DFT results

1. fcc elemental silver(111) surface, 9.6 Å thick: DFT (r2SCAN) near-Fermi-level density of states (DOS, window half-width ≈ 0.2 eV) 0.295 states/eV per atom
2. FeRu(110) surface in P4/mmm, tetragonal, 5.4 Å thick: DFT-LDA (remark: doubtful) near-Fermi-level density of states (DOS, window half-width ≈ 0.2 eV) 2.098 states/eV per atom